DFT results

Calculations on Ti6Ga2C in P4/mmm (plane: (0 0 1), along: 1 0 0) with GGA-PBEsol yield a τ_ideal of 16.05 GPa and a shear strain at maximum shear stress of 28 %.
Calculations on tetragonal Cr5GeB2 in I4/mcm (plane: (0 0 1), along: 1 0 0) with GGA-PBEsol yield a τ_ideal of 28.0 GPa and a shear strain at maximum shear stress of 22 %.
Calculations on cubic K2Te in Fm-3m (plane: (1 1 1), along: 1 -1 0) with r²SCAN yield a τ_ideal of 1.5 GPa and a shear strain at maximum shear stress of 25 %.